1. D03 Fe3Ga, iron-site vanadium (next to 4 Fe and 4 Ga), substituted fraction x = 1/24: PBEsol (remark: doubtful) density of states N(E) averaged over approximately E_F ± 0.4 eV 0.982 states/eV per atom, spin polarization near E_F -22.24 %, total magnetic moment per cell 43.02 μB, largest atomic spin magnetic moment 2.384 μB
2. V6CrOsRu4 (Immm, #71): HSE06 density of states N(E) averaged over approximately E_F ± 0.4 eV 0.807 states/eV per atom, E_mix (ref. V6CrRu5 and V6CrOs5, both Immm) -3.394 meV atom⁻¹
3. V2Mo (Fd-3m), neutral V-on-Mo antisite, 24-atom cell: PBEsol density of states N(E) averaged over approximately E_F ± 0.4 eV 0.772 states/eV per atom
4. Ni8Cu (I4/mmm, #139): r²SCAN+rVV10 density of states N(E) averaged over approximately E_F ± 0.4 eV 1.163 states/eV per atom, spin polarization near E_F -74.71 %, largest atomic spin magnetic moment 0.778 μB
5. Au4ZnGe (Fddd), neutral Ge vacancy, 36-atom cell: PBEsol density of states N(E) averaged over approximately E_F ± 0.4 eV 0.361 states/eV per atom
6. Sc9Ga3O2 (P-3m1), Zn substituting for Ga (site 2 of 2), 1 in 6: r²SCAN+SOC density of states N(E) averaged over approximately E_F ± 0.4 eV 0.821 states/eV per atom
7. BaSr4InAl5 (P-6m2), Sn substituting for Al (3-fold site), 1 in 20: PBEsol density of states N(E) averaged over approximately E_F ± 0.4 eV 0.587 states/eV per atom
8. α-NbPd3, palladium-site silicon (site 1 of 2), x_Si = 3.7%: PBEsol density of states N(E) averaged over approximately E_F ± 0.4 eV 0.499 states/eV per atom
9. Zr3MoRu2Si3 (Cm, #8): PBEsol density of states N(E) averaged over approximately E_F ± 0.4 eV 0.386 states/eV per atom
10. PdPtSb2 (P-3m1, #164), antimony-site tin, substituted fraction x = 1/18: mBEEF density of states N(E) averaged over approximately E_F ± 0.4 eV 0.491 states/eV per atom
11. FeAl5 (I4/mcm, #140): LDA density of states N(E) averaged over approximately E_F ± 0.4 eV 0.610 states/eV per atom
12. Mn4NiPd19Ga4 (I4/mmm, #139): LDA density of states N(E) averaged over approximately E_F ± 0.4 eV 0.914 states/eV per atom, spin polarization near E_F 5.55 %, largest atomic spin magnetic moment 3.647 μB
13. MgScSe2 (P-3m1, #164), selenium-site chlorine (next to 3 Mg and 3 Sc), substituted fraction x = 1/18: HSE06 density of states N(E) averaged over approximately E_F ± 0.4 eV 0.306 states/eV per atom
14. NaBa3Ru2O9 (P-3m1, #164), neutral sodium on the barium site (site 1 of 2), supercell of 30 atoms: r²SCAN+SOC density of states N(E) averaged over approximately E_F ± 0.4 eV 0.596 states/eV per atom
15. Ag5Al7 (Cmmm, #65), aluminum-site tin (next to 7 Ag and 5 Al), x_Sn = 7.14%: r²SCAN density of states N(E) averaged over approximately E_F ± 0.4 eV 0.307 states/eV per atom
16. ScZrPd4Ga2 (P-6m2, #187), palladium-site platinum (next to 3 Ga, 4 Pd, 3 Sc and 1 Zr), substituted fraction x = 1/16: HSE06 density of states N(E) averaged over approximately E_F ± 0.4 eV 0.467 states/eV per atom
17. V2WMoS8 (P3m1, #156): rVV10 density of states N(E) averaged over approximately E_F ± 0.4 eV 0.248 states/eV per atom, spin polarization near E_F -34.75 %, largest atomic spin magnetic moment 0.788 μB
18. RbAgF3 (I4/mcm, #140), fluorine-site oxygen (site 2 of 2), x_O = 4.17%: LDA density of states N(E) averaged over approximately E_F ± 0.4 eV 0.344 states/eV per atom
19. TiNiCo2Al10 (I4/mmm, #139): WC density of states N(E) averaged over approximately E_F ± 0.4 eV 0.424 states/eV per atom
20. Co2Ni3Al2 (C2/m, #12), neutral oxygen interstitial, supercell of 28 atoms: r²SCAN density of states N(E) averaged over approximately E_F ± 0.4 eV 0.680 states/eV per atom, spin polarization near E_F -45.96 %, total magnetic moment per cell 15.38 μB, largest atomic spin magnetic moment 1.776 μB
21. Mg4La3Sc (P4/mmm, #123), neutral vacancy on the magnesium sublattice (9-fold site), supercell of 32 atoms: AM05 density of states N(E) averaged over approximately E_F ± 0.4 eV 1.141 states/eV per atom
22. LaW8C9 (R3m, #160), pair in the far arrangement: PBEsol density of states N(E) averaged over approximately E_F ± 0.4 eV 0.359 states/eV per atom
23. Ti2Ru2NiAl (P3m1, #156), neutral aluminum on the titanium site (next to 3 Al, 3 Ni, 5 Ru and 3 Ti), supercell of 36 atoms: HSE06 density of states N(E) averaged over approximately E_F ± 0.4 eV 0.543 states/eV per atom
24. TiAg2Al9 (P4/mmm, #123), silver-site gold, substituted fraction x = 1/8: r²SCAN+rVV10 density of states N(E) averaged over approximately E_F ± 0.4 eV 0.388 states/eV per atom